Calculated properties

crystal  space group  method  total magnetic moment per atom [μB/atom]
V3HC2O2  P-3m1  GGA-PBE  0.0
Li1 Si2 Ti2  P4/mbm, no. 127  r²SCAN  0.0
Sc2MgCo2  P4/mbm  GGA-PBE  0.0
B2 Be1 O4  Pc, no. 7  GGA-PBE  0.0
Ba1 I4 Si1 Sr3  C2/m, no. 12  r²SCAN+rVV10  0.0
Cu1 Eu2 Sn2 Zn1  P3m1, no. 156  r²SCAN+rVV10  0.0
Ba1 Ga1 Mn1 O5 Sr1  Cm, no. 8  r²SCAN+U+rVV10  0.0
Mn1 Mo1 O6 Sr2  P2<sub>1</sub>/c, no. 14  r²SCAN  0.0